anatase TiO2(001) hydroxylated to 4.7 terminal OH groups/nm², surface Ti atom (bonded to 5 O, and to Cl of the adsorbate; 1.6 Å below the adsorbate-free surface's top heavy atom; one of 2 alike) beside intact adsorbed TiCl4, coverage 0.78 per nm² by r2SCAN ΔSCF on r2SCAN+rVV10 geometries (remark: its lab check passed, but had no case like this; the real surface's full reconstruction is left out; a bond of the surface opens; less sure for a transition metal in a compound) → ΔBE(Ti 2p3/2) vs. the substrate peak -0.14 eV, initial-state contribution to the Ti 2p3/2 core-level shift relative to the substrate peak -0.29 eV, Ti 2p3/2 core-level shift from the substrate line (final-state part only) 0.15 eV